Simulation summary

Compound & Symmetry & System & Theory & Remark & Result \\
\hline
beta-Si3N4 & P6_3/m & carbon–hafnium complex (C_Si–Hf_Si), net magnetization 1 μB (q = -1), 0 μB (q = -2) & HISS & it has rearranged away from the named sites; the carrier changes its orbital on the way; one vibration describes it poorly; from an extrapolated curve; such barriers missed their lab check, and real ones can be far lower & classical capture barrier from the configuration-coordinate curves (hole capture at charge -2) 0.31 eV \\
alpha-quartz GeO2 & P3121 & F on O's site, net spin 0 μB at charge +1 and 1 μB at charge 0 & HISS & one charge is never the lowest (negative U); such values missed their lab check & relaxation energy (charge +1, from the geometry of charge 0) 2.73 eV \\
indiffusion of atomic hydrogen at the cobalt/silicon-terminated CoSi2(110) surface & - & surface-to-subsurface absorption (depth ≤2.15 Å) of the weakest-bound H from a 9.9 nm⁻² layer (8 per cell), most stable site to most stable site, other adatoms kept on the surface, no tunneling correction & RPBE + harmonic transition-state theory on rescaled rev-vdW-DF2 geometries and vibrations & not checked against measurements; metastable, as a structure with another adatom moved lies lower; rough, as the saddle is mainly a motion of other atoms; the saddle leads to a state with another adatom moved & log10 of the rate constant in s⁻¹ (200 °C) -0.4; log10 of the rate constant in s⁻¹ (300 °C) 2.0; log10 of the rate constant in s⁻¹ (400 °C) 3.7 \\
pristine monoclinic HfO2(-111) & - & F atom (bonded to Hf of the surface) of reacted TaF5 (split into F4Ta (on Hf and O) and F (on Hf)), adsorption density 0.76 nm⁻² & HSE06 ΔSCF on r2SCAN+rVV10 geometries & its lab check passed, but had no case like this; other products may be lower & core-level F 1s binding energy (from the vacuum level of the adsorbate-free surface, calibrated to one measured line) 689.10 eV \\
As-doped layered hexagonal Al0.75Sc0.25N, held flat, with As on 8.33% of anion sites & - & fully relaxed, single Al36Sc12N44As4 SQS & r2SCAN+rVV10 & - & effective coordination number of Al 3.8; mean bond length of Al 1.946 Å; effective coordination number of Sc 4.3; mean bond length of Sc 2.135 Å; effective coordination number of N 4.0; mean bond length of N 1.977 Å \\
MgO & - & germanium atom occupying a magnesium lattice site (Ge_Mg), charge: +1 e, spin state: S = 1/2, approximate point group: m-3m (Oh) & r2SCAN on HSE06 geometries & this charge is never the stable one & net spin on all the Ge atoms 0.35 electrons; net spin on all the Mg atoms 0.05 electrons; net spin on all the O atoms 0.60 electrons \\
In-Ga-O in the amorphous phase (In:Ga at. ratio 2:1) & - & O atom (bonded to 3 In and 1 Ga; 3.39 Å from the defect) at an O vacancy holding one H (charge +1; as H on metal; the missing O was bonded to 1 In and 2 Ga; nearest metals In at 1.6 Å, Ga at 1.9 Å, Ga at 3.2 Å, In at 3.2 Å and Ga at 3.3 Å) & HSE06 on r2SCAN geometries & such values missed their lab check; a learned potential made the glass; includes a lasting rearrangement of the glass & quadrupole coupling C_Q of ¹⁷O 2.40 MHz \\
In-Zn-O in the amorphous phase (In:Zn at. ratio 1:3) & - & O atom (bonded to 2 In and 1 Zn; to 2 In and 2 Zn without the defect; 2.66 Å from the defect) at an O vacancy (charge +2; the missing O was bonded to 1 In and 4 Zn; nearest metals Zn at 2.0 Å, Zn at 2.1 Å, Zn at 2.3 Å, In at 2.4 Å and Zn at 3.0 Å) & LAK on r2SCAN geometries & such values missed their lab check; a learned potential made the glass; includes a lasting rearrangement of the glass & quadrupole coupling C_Q of ¹⁷O -3.37 MHz \\
a 3-atom Zn cluster on bare TiN(100) & - & lowest form found, unreacted with the surface & GGA-PBEsol & the same calculation in r2SCAN+rVV10 missed its lab check & binding energy per atom against isolated adatoms (positive if bound) 0.35 eV; energy to detach one atom as an isolated adatom 0.66 eV; energy per atom relative to the bulk metal 0.92 eV; binding energy per atom against free atoms (positive if bound) 0.66 eV \\
surface reaction RhH(CO)4_ads → Rh(CO)4_ads + H_ads on single-crystal Rh(111) & - & - & harmonic transition-state theory on RPBE//rev-vdW-DF2 & a ligand is bound by another atom than usual; it probably has a faster way to split & log10 of the backward rate constant in s⁻¹ (300 °C, per site at unit coverages) 6.4 \\
Ga-Zn-O in the amorphous phase (Ga:Zn at. ratio 5:1) & - & O atom (bonded to 2 Ga; 3.60 Å from the defect) at an O vacancy (charge +2; the missing O was bonded to 2 Ga and 2 Zn; nearest metals Ga at 2.2 Å, Ga at 2.4 Å, Zn at 2.5 Å, Zn at 2.8 Å and Ga at 3.4 Å) & r²SCAN & not checked against measurements; a learned potential made the glass; without the cell's charged background, about 0.2 eV higher per unit of positive charge; with the core hole its sign may differ & initial-state O 1s binding-energy shift (relative to its element's mean in the defect-free film) -0.19 eV; initial-state O 1s binding-energy shift (relative to the same atom without the defect) 0.42 eV \\
uncharged aqueous species [Pb(C5H7O2)(OH)] & - & trigonal pyramidal, singlet, ligand bound by 2 carbonyl O; ligand, in any protonation state: acetylacetonate & B3LYP-D4/C-PCM with 12 explicit outer waters & - & mean bond length from Pb to the ligand's carbonyl O 2.367 Å; mean bond length from Pb to hydroxide 2.252 Å; number of hydrogen bonds donated to the outer waters 1; number of hydrogen bonds accepted from the outer waters 4 \\